First-principles data

With HSE06 on r²SCAN geometries, we obtain for an In atom (bonded to 6 O at 2.10 to 2.25 Å) in amorphous InGaZnO4 (cooled at 3 K/ps) (defect-free, quenched sample 3) (remark: such values missed their lab check, which had only other elements; a learned potential made the glass) a ¹¹⁵In quadrupolar coupling constant C_Q of -212 MHz.